Computed values

low-cristobalite SiO2(101) (single-silanol coverage: 4.9 nm⁻²), band of the Si-O stretch of OH bonded to Si (mixed with the bend of OH bonded to Si; motion of the slab's own bonds; the higher in wavenumber of 2 such; 4 modes per cell) at the reacting site after the step O-H* + Si(nPr)(OMe)3 → O-Si(nPr)(OMe)2* + MeOH, 1.6 nm² cell | PBEsol (remark: not checked against measurements; the product may have lower forms) | infrared intensity (per cell, field normal to the surface): 150 km/mol
bare Nb(110), ordered monolayer of the phosphonic acid C8H19O3P (R-PO(OH)2 → RPO3H* + ½ H2, R = octyl), 5.21 molecules per nm², 2 per cell | rev-vdW-DF2 (remark: this kind of calculation missed its lab check) | monolayer thickness (from the uncoated surface's top atom to the molecules', not counting H): 12.6 Å
amorphous phase of Si4O5N2, one NH3 molecule, at one cell's bottleneck, in a ring of 8 Si, 3 N and 5 O atoms, centred 2.03 Å from the nearest atom of the undisturbed glass, closest contact H to O 1.94 Å | transition-state theory on r²SCAN+rVV10 (remark: not checked against measurements; a learned potential made the glass; a lower path may be missing; uncertain by an order of magnitude or more; a real film may be far more permeable) | log10 of the permeability in mol/(m s Pa) (that cell's, dilute gas, 200 °C): -32.7 | log10 of the permeability in mol/(m s Pa) (that cell's, dilute gas, 400 °C): -27.6 | log10 of the permeability in mol/(m s Pa) (that cell's, dilute gas, 900 °C): -22.4
a-InGaO (In:Ga = 2:1), Ga atom (bonded to 4 O; to 5 O without the defect; 2.14 Å from the defect) at an O vacancy (charge +2; the missing O was bonded to 1 In and 2 Ga; nearest metals Ga at 2.1 Å, Ga at 2.2 Å, In at 2.3 Å, Ga at 3.2 Å and In at 3.5 Å) | r²SCAN (remark: not checked against measurements; a learned potential made the glass; without the cell's charged background, about 0.2 eV higher per unit of positive charge; with the core hole its sign may differ) | initial-state Ga 1s binding-energy shift (relative to its element's mean in the defect-free film): 0.67 eV | initial-state Ga 1s binding-energy shift (relative to the same atom without the defect): 0.62 eV
monoclinic zirconium oxide, oxygen vacancy neighboring an yttrium dopant on a zirconium site, charge +1, on the O site with 3 Zr at 2.05 to 2.16 Å | r²SCAN (remark: such values missed their lab check) | initial-state O 1s binding-energy shift from the perfect crystal (one atom 2.1 Å from the defect's centre): 0.19 eV | initial-state O 1s binding-energy shift from the perfect crystal (one atom 2.3 Å from the defect's centre): -0.17 eV | initial-state O 1s binding-energy shift from the perfect crystal (one atom 2.4 Å from the defect's centre): -0.03 eV | initial-state O 1s binding-energy shift from the perfect crystal (one atom 2.5 Å from the defect's centre): 0.02 eV | initial-state O 1s binding-energy shift from the perfect crystal (one atom 2.8 Å from the defect's centre): 0.46 eV | initial-state O 1s binding-energy shift from the perfect crystal (one atom 3.1 Å from the defect's centre, the lower in value of 2 sorts there): -0.01 eV
gallium(III) arsenide (GaAs) (F-43m, #216), As-site Se at the 30° Ga-core Shockley partial, Burgers vector 1/6⟨112⟩, line along ⟨110⟩, glide plane (111), core structure: glide set, with its core atoms paired along the line, one defect per 16.0 Å of line | HSE06 on r²SCAN geometries (remark: the same calculation in r2SCAN missed its lab check in Si; includes the potential of a charged line, which depends on the cell) | binding energy to the dislocation (positive if they attract, Fermi level 0.42 eV above the valence band): 0.37 eV | binding energy to the dislocation (positive if they attract, Fermi level 1.27 eV above the valence band): 0.37 eV
bixbyite indium sesquioxide, carbon dopant on an oxygen site, net spin 1 μB at charge +5 and 0 μB at charge +4, in a metastable form at charge +4 | HSE06 (remark: it has rearranged away from the named sites; one charge is never the lowest (negative U); the same atoms are lower as another defect; an unsure charge correction; such values missed their lab check) | relaxation energy (charge +5, from the geometry of charge +4): 0.79 eV | Huang Rhys factor (charge +5, from the geometry of charge +4): 57 | effective phonon energy (charge +5, along the +5/+4 configuration coordinate): 11 meV | effective phonon energy (charge +4, along the +5/+4 configuration coordinate): 14 meV
amorphous In-Ga oxide (In:Ga = 1:2), In atom (bonded to 5 O; 1.99 Å from the defect) at an O vacancy (charge +2; the missing O was bonded to 2 In and 2 Ga; nearest metals In at 2.0 Å, Ga at 2.3 Å, Ga at 2.4 Å, In at 2.5 Å and In at 3.5 Å) | r²SCAN (remark: such values missed their lab check, which had only other elements; a learned potential made the glass; the sign means little, as η is near 1) | quadrupole coupling C_Q of ¹¹⁵In: 233 MHz | field-gradient asymmetry η: 0.99
non-crystalline In–Ga–Zn oxide with [In]:[Ga]:[Zn] = 1:1:4, O atom (bonded to 1 In, 1 Ga and 2 Zn; 3.79 Å from the defect) at an O vacancy holding two H (charge +2; as one H on metal and a hydroxyl; the missing O was bonded to 2 In and 2 Zn; nearest metals In at 1.9 Å, Zn at 2.1 Å, Zn at 2.2 Å, Ga at 3.1 Å and In at 3.2 Å) | HSE06 on r²SCAN geometries (remark: such values missed their lab check; a learned potential made the glass) | quadrupole coupling C_Q of ¹⁷O: 3.26 MHz
hydroxylated monoclinic (-111) HfO2 with surface densities of 2.3 × 10¹⁴ cm⁻² terminal OH, 2.3 × 10¹⁴ cm⁻² bridging OH and 2.3 × 10¹⁴ cm⁻² H2O, surface Hf atom (bonded to 6 O, and to N of the adsorbate; 2.0 Å below the adsorbate-free surface's top heavy atom) beside intact adsorbed aniline, coverage 0.76 per nm² | PBEsol ΔSCF on r²SCAN+rVV10 geometries (remark: its lab check passed, but had no case like this; its calibration, in a metal, may not carry over; less sure for a transition metal in a compound) | core-level Hf 4f7/2 binding energy (from the vacuum level of the adsorbate-free surface, calibrated to one measured line): 20.67 eV
zinc telluride (ZnTe), manganese in an interstitial position | r²SCAN+rVV10 (remark: a lower state may be missing) | unpaired electrons (charge +2): 5 | local moment on the Mn atom (charge +2, in its PAW sphere): 4.35 μB
(CH3)3CNH2 adsorbed on the Mo(110) surface with 2.3 preadsorbed Cp ligands per nm², 1.75 nm² cell | rev-vdW-DF2 | net Bader charge on the adsorbate: 0.00 e | work function change on adsorption: -0.29 eV | highest harmonic wavenumber of the adsorbate: 3361 cm-1
gold (Au) (Fm-3m, #225), gallium on a gold site at a coherent twin boundary (CTB) on (111), relative to its site in the bulk | RPBE on rescaled r²SCAN geometries (VASP) (remark: not checked against measurements) | site energy (0.0 Å from the fault's middle, in hexagonal stacking): -0.023 eV | site energy (2.4 Å from the fault's middle, in cubic stacking): -0.013 eV
Sc_Si in the outermost plane of the mixed Ru/Si-terminated CsCl-type RuSi(110) surface | rev-vdW-DF2 | height of Sc above the clean surface's top atoms: 0.29 Å | displacement of Sc from the lattice site: 0.29 Å | distance from Sc to the nearest Ru: 2.71 Å | distance from Sc to the nearest Si: 2.88 Å | Bader charge of Sc: 1.41 e | largest displacement of a host atom: 0.17 Å
amorphous InGaZnO4 with 6.9 OH per nm², reaction OH* + EtOH → OEt* + H2O (surface group's replacement), 1.16 nm² cell | r²SCAN+rVV10 (remark: one patch of a glass that a learned potential made; so low a frequency is only rough) | lower bound on the transition state's imaginary frequency: 163 cm-1
KTaO3 (perovskite, 8 f.u. cell, 2 Nb in place of Ta), one quasi-random cell, stress-free, space group Cm, pseudocubic axes a ≤ b ≤ c | PBEsol (remark: not checked against measurements; functionals disagree on how polar it is; includes local shifts around the defects) | mean polar displacement of Ta along a: 0.027 Å | mean polar displacement of Ta along b: 0.027 Å | mean polar displacement of Ta along c: 0.028 Å
aqueous cleavage of the Si-O bond of Si(OH)3-OSO2OH (a cluster model of SiO2 in sulfuric acid) by water (helped by NH3), 3 further explicit waters, etchant at 1 mol/L, an alternative to the lowest path found, associative path | LC-ωPBE-D3(BJ)/SMD//B3LYP-D4 (remark: this method missed its lab check) | Gibbs energy barrier at 25 °C (largest rise from the reactants or any minimum reached first): 39.1 kJ/mol
a shorted capacitor of polar (Pca21) ZrO2 (111) between Ru(0001) electrodes, 6 cation planes thick, hcp Ru strained to fit the film, abrupt single-domain model, polarization counted from cubic fluorite, with 1 O removed for each outermost cation at its top interface, polarized toward the top interface | PBEsol on r²SCAN+rVV10 geometries (remark: not checked against measurements; includes any change in the interface's reconstruction) | energy change from the stoichiometric interface (relative to O2 at 0 K, uncorrected): 4.00 eV per O removed
niobium disilicide (NbSi2) (P6_222, #180), Ga solute, rich limits set by the pure elements or spontaneous vacancies, ignoring other compounds | optB86b-vdW on r²SCAN geometries (remark: the same calculation in r2SCAN missed its lab check) | equilibrium activation energy of diffusion by Si vacancies, from its most stable site (Nb-rich): 2.33 eV | equilibrium activation energy of diffusion by Si vacancies, from its most stable site (Si-rich): 3.13 eV
initially bare ZrN(100), after adsorbing 2.4 S per nm², removal of one surface atom as Zr(g), 0.84 nm² cell | rev-vdW-DF2//r²SCAN+rVV10 (remark: not checked against measurements; an upper bound) | removal energy (at the easiest site found, with any ligands taken from the surface): 9.44 eV
single W atom adsorbed on Ti(0001) at a biaxial strain of −3% | transition-state theory on r²SCAN+rVV10 (remark: not checked against measurements; functionals disagree on its spin; the clean slab's structure differs between functionals; the prefactor is assumed, and may be tenfold off; only a scale, as the barrier is under 3 kT) | rate per path of hopping in the easiest direction (25 °C): 2.6e+12 s⁻¹ | rate per path of hopping in the easiest direction (100 °C): 3.9e+12 s⁻¹ | rate per path of hopping in the easiest direction (250 °C): 6.7e+12 s⁻¹ | rate per path of hopping in the easiest direction (400 °C): 9.6e+12 s⁻¹
free-standing (001) slab of monoclinic (P21/c) ZrO2 with 6 cation layers, 2×1 cell, bare, doped with 1 Be for Zr and 1 O vacancy per 54 Å² cell, dopants in the second cation layer | PBEsol on r²SCAN+rVV10 geometries (remark: the same calculation in r2SCAN+rVV10 missed its lab check; the doped film is only metastable with the dopants in the middle) | segregation energy from the film's middle (negative if favorable): -0.674 eV per Be
Mo substituting for Ni at the Σ3 (112)[1-10] symmetric tilt grain boundary in NiAl with the CsCl structure, substituting for Ni 1.3 Å from the boundary plane, one solute atom per 0.80 nm² | r²SCAN (remark: not checked against measurements) | segregation energy from a substitutional site in bulk NiAl (negative if bound): -0.09 eV
zinc-blende SiGe (F-43m), Re on Si's site, an ordered alloy, charge +1, spin 1, about Td symmetry, nucleus: Ge with 3 Si at 2.41 Å and 1 Re at 2.46 Å, 2.46 Å from the atom with the most spin, mean of 4 alike | r²SCAN on HSE06 geometries (remark: the isotropic part lacks core polarization) | isotropic ⁷³Ge hyperfine coupling a: 9.99 MHz | axial ⁷³Ge hyperfine coupling b (A∥ = a + 2b): 0.84 MHz
TaN (P-62m), ε-phase structure, in tension along [0001], other stresses relaxed | r²SCAN | transverse strain (along [2-1-10], at 15% tensile strain): -2.9 % | transverse strain (along [2-1-10], at 17.5% tensile strain): -3.2 %
Si2Cl6 adsorbed on bare AlN(10-10), coverage 1.08 per nm², intact | r²SCAN+rVV10 in VASP (remark: not checked against measurements; at best metastable, as a reacted form is lower in r2SCAN+rVV10) | adsorption energy (negative if bound): -1.16 eV
amorphous In-Ga-Zn oxide (In:Ga:Zn = 1:3:6), Zn atom (bonded to 4 O at 1.93 to 2.03 Å) (the lower in coupling of 2 such), defect-free, quenched sample 8 | r²SCAN with semicore states (remark: such values missed their lab check; a learned potential made the glass) | quadrupole coupling C_Q of ⁶⁷Zn: -19.5 MHz
β-gallia, potassium dopant on a gallium site, charge +1, spin 3/2, on the Ga site with 4 O at a mean 1.84 Å, about C1 symmetry, nucleus: Ga with 6 O at 1.93 to 2.09 Å, 1.98 Å from the atom with the most spin | DD-PBE0 on HSE06 geometries (remark: a lower, rearranged state exists; the isotropic part lacks core polarization) | isotropic ⁶⁹Ga hyperfine coupling a: -28.4 MHz | axial ⁶⁹Ga hyperfine coupling b (A∥ = a + 2b): 0.12 MHz
bare β-Si3N4(0001), C atom (bonded to 3 H and Si, and to Si of the surface) of intact adsorbed SiMe4, coverage 0.67 per nm² | r²SCAN ΔSCF on r²SCAN+rVV10 geometries (remark: its lab check passed, but had no case like this; the surface is metastable, as it has a lower form; at best metastable, as a reacted form is lower) | core-level C 1s binding energy (from the vacuum level of the adsorbate-free surface, calibrated to one measured line): 290.36 eV
amorphous Ru46W28N26 with one W atom replaced by In, mean over sites | r²SCAN (remark: not checked against measurements; a learned potential made the glass; only 1 site gave a value; sites were chosen for an easy hop of the host's atom) | binding energy to a neighbouring W vacancy (positive if they attract): -0.56 eV | activation energy of the vacancy hop relative to W's own (barrier difference less binding): 0.41 eV
MgF2(110) facet, ligand transfer F* + Al(C2H5)3 → C2H5* + AlF(C2H5)2, which hands C2H5 to a top Mg atom (originally bonded to 5 F), 1.58 nm² cell | r²SCAN+rVV10 | length of the new C-Mg bond in the product: 2.16 Å
H interstitial defect near the SiO2–GaN(1-100) interface, 4.6 Å into the amorphous SiO2 from interface 1, bonded to 1 O at charge +1, bonded to 1 Si at charge -1, Fermi level at the VBM of GaN, against H2 molecules | HSE06 (remark: one site in one model; its depth differs with its charge; not checked against measurements) | formation energy (charge +1): -2.20 eV | formation energy (charge -1): 4.96 eV